First-principles data

Compound	Space group	Case	Method	Remark	Result
HfNi2Si2(100)	P4/nmm	7.4-Å-thick slab	DFT (PBEsol)	-	density of states within about 0.2 eV of the Fermi energy 0.608 states/eV per atom
ordered WGe0.5Si1.5	P2_1/m	-	r2SCAN+SOC	-	heat of formation -0.16 eV atom⁻¹
WMoGe2Si2	P4/mmm	(110) surface, 6.9 Å film	HSE12s+SOC	-	E_vac − E_F 4.39 eV
Cs2LiAgBrCl3	Pmm2	-	HSE06 hybrid DFT	doubtful: the cell and its end members may not have kept one structure	enthalpy of mixing ΔH_mix from the P4mm end members Cs2LiAgBr4 and Cs2LiAgCl4 5.018 meV atom⁻¹